DFT results

CoAgCu2 (#160), (11-20)-oriented surface, slab thickness = 3.9 Å | DFT (PBEsol) | surface energy σ 1.65 J/m2
TaMoN2 (P-3m1), (11-20) surface, 8.6 Å film | mBEEF (remark: doubtful: it includes the strain energy of another functional's geometry) | surface energy σ 2.26 J/m2
Mg3IrAu2 (P4/mmm), (110) surface, 6.6 Å film | r2SCAN+SOC (remark: doubtful: it includes the strain energy of another functional's geometry) | surface energy σ 1.29 J/m2
KLiCrO4 (#82), (100)-oriented surface, slab thickness = 13.8 Å | PET-MAD-S 1.6 (machine-learned potential) | surface energy σ 0.26 J/m2